First-principles data

BEEF-vdW predicts that Zr_Hf in cubic Hf3VC4 in Pm-3m (1 in 12) has a D(E) averaged from about 0.4 eV below to about 0.4 eV above E_F of 0.369 states/eV per atom. r²SCAN gives orthorhombic V3C2 in Cmcm a D(E) averaged from about 0.4 eV below to about 0.4 eV above E_F of 0.478 states/eV per atom.